Crystal; Space group; Theory; Result
Y4Cu3Bi8; P-4m2; r2SCAN+rVV10; "nearest neighbours (Cu–Bi) 2.64 Å; nearest neighbours (Y–Cu) 3.12 Å; nearest neighbours (Bi–Bi) 3.17 Å"
GaZr2Si; P21/m; r2SCAN; "unscreened plasma energy of free electrons 3.69 eV; least unscreened plasma energy over polarisations 2.68 eV; lowest plasmon 16.85 eV; sunlight absorbed by an opaque piece 49 %; daylight through a 10 nm film 26 %; width of hyperbolic range 0.00 eV"
Zr3N2; R-3c; r2SCAN; "reflectance (450 nm) 41 %; reflectance (550 nm) 39 %; reflectance (633 nm) 45 %; reflectance (650 nm) 47 %"
ZnRu5Sc6; Immm; r2SCAN; mean interband ε2 from 800 to 2500 nm 35
Sc6As3P2S; C2/m; r2SCAN; bulk modulus 98 GPa
Pb2CaSrBr8; P2/m; r2SCAN+rVV10 shifted to the HSE06 gap; "refractive index at 589 nm (at 36° from c) 2.01; refractive index at 589 nm (at 36° from a) 2.03; refractive index at 589 nm (along b) 2.06"
Sn2In8Mg; P4/mmm; r2SCAN; "nearest neighbours (Mg–In) 3.05 Å; nearest neighbours (In–In) 3.11 Å; nearest neighbours (In–Sn) 3.18 Å"
RhPdTe; P21/m; r2SCAN; "mean Bader charge (Pd) -0.12 e; mean Bader charge (Rh) -0.19 e; mean Bader charge (Te) 0.31 e"
PaSrO2N; I4/mcm; r2SCAN; energy of formation -2.98 eV/atom
Cu2AsO5; Cmcm; r2SCAN shifted to the HSE06 gap; "calculated onset above band gap 0.00 eV; onset of direct absorption at 10 per μm 1.20 eV; direct absorption at 589 nm 31 per μm; efficiency of an ideal solar cell 0.5 μm thick by direct absorption 33.4 %"
Ga2Ag7Ba2; C2/m; r2SCAN; "mean Bader charge (Ba) 1.24 e; mean Bader charge (Ag) -0.33 e; mean Bader charge (Ga) -0.08 e"
La5AsSe4; I4/mmm; r2SCAN+rVV10; "mean Bader basin volume (La) 23.4 Å³; mean Bader basin volume (As) 34.8 Å³; mean Bader basin volume (Se) 33.0 Å³"
CuPdCa2Sb2; P-6m2; r2SCAN; "field gradient Vzz (Ca) -0.26 ×10²¹ V/m²; field gradient's asymmetry (Ca) 0.00; quadrupole coupling size (Ca) 0.256 MHz; highest NQR line (Ca) 0.055 MHz; field gradient Vzz (Pd) 3.76 ×10²¹ V/m²; field gradient's asymmetry (Pd) 0.00"
Ga3PdSr3Ge2; P-62m; r2SCAN; "unscreened plasma energy of free electrons 3.40 eV; least unscreened plasma energy over polarisations 3.06 eV; lowest plasmon 12.78 eV; plasmonic quality −ε1/ε2 at 633 nm 0.05; sunlight absorbed by an opaque piece 45 %; daylight through a 10 nm film 22 %"
AgPdLaSr; Amm2; r2SCAN; "interband ε2 (0.5 eV) 52; interband ε2 (0.75 eV) 34; interband ε2 (1 eV) 24; interband ε2 (1.25 eV) 17; interband ε2 (1.5 eV) 14; interband ε2 (2 eV) 12"
WBaO4; Cmcm; r2SCAN; mean electron mass 0.73 m_e
IrZrB4; Pbam; r2SCAN; "states at the Fermi level per eV per atom of its element (Zr 4d) 0.69; states at the Fermi level per eV per atom of its element (Ir 5d) 0.61; states at the Fermi level per eV per atom of its element (B 2p) 0.13"
SnInCu2S4; I-42m; r2SCAN; "mean Bader basin volume (Cu) 14.5 Å³; mean Bader basin volume (In) 19.2 Å³; mean Bader basin volume (Sn) 23.3 Å³; mean Bader basin volume (S) 26.3 Å³"
Sr2CaPdPt8; R-3m; r2SCAN; energy of formation -0.74 eV/atom
Cr5W; Cmmm; r2SCAN; "interband ε2 (0.5 eV) 16; interband ε2 (0.75 eV) 11; interband ε2 (1 eV) 15; interband ε2 (1.25 eV) 19; interband ε2 (1.5 eV) 24; interband ε2 (2 eV) 34"
CaYCuAu; Amm2; r2SCAN; "width of hyperbolic range 0.00 eV; mean interband ε2 from 800 to 2500 nm 44"
InPd4La2Si3; P-4m2; r2SCAN; "interband ε2 (0.5 eV) 86; interband ε2 (0.75 eV) 39; interband ε2 (1 eV) 23; interband ε2 (1.25 eV) 17; interband ε2 (1.5 eV) 15; interband ε2 (2 eV) 13"
NbNpTlO6; P-31c; r2SCAN shifted to the HSE06 gap; "refractive index at 589 nm (across c) 2.32; refractive index at 589 nm (along c) 2.08"
PaCaLiS4; Imma; r2SCAN+rVV10; volume 25.2 Å³/atom
Ti3NbSn2C2; P3m1; r2SCAN; "permittivity at 633 nm (ε1) 4.8; permittivity at 633 nm (ε2) 15"
In2Pt3Ba; P6/mmm; r2SCAN; "plasma frequency 5.14 eV; rms Fermi velocity 8.90 ×10⁵ m/s; resistivity times mean free path 17.5 ×10⁻¹⁶ Ω m²; lowest plasma frequency 3.17 eV; highest plasma frequency 7.68 eV; resistivity times mean free path along best axis 8.58 ×10⁻¹⁶ Ω m²"
SrCa2Cu2; Cmc21; r2SCAN+rVV10; "mean Bader basin volume (Sr) 27.0 Å³; mean Bader basin volume (Ca) 26.4 Å³; mean Bader basin volume (Cu) 33.3 Å³"
InPd6Sr2Ge; C2/m; r2SCAN; volume 21.8 Å³/atom
OsPbO3; Fd-3m; r2SCAN; "mean Bader charge (Pb) 1.04 e; mean Bader charge (Os) 2.22 e; mean Bader charge (O) -1.09 e"
ReCaLi3N3; R-3; HSE06; calculated band gap 1.83 eV
Cr3Nb6O11; P-3m1; r2SCAN+U; "resistivity times mean free path along worst axis 121 ×10⁻¹⁶ Ω m²; spin polarisation of current -19 %"
CaCoCmO4; I4mm; r2SCAN+U; largest spin moment within a sphere 6.32 μB